DFT results

HSEsol predicts that silver orthovanadate [P212121, #19] has a theoretical band gap of 2.12 eV.
DFT (r2SCAN) gives Sr3La2As4 [R-3m] a theoretical band gap of 1.10 eV.
hybrid DFT (HSE06) predicts that MnGa(AsO4)2 [I-4] has a theoretical band gap of 3.63 eV.
DFT (r2SCAN) gives ReV [Pm-3m, #221] a theoretical band gap of 0.00 eV.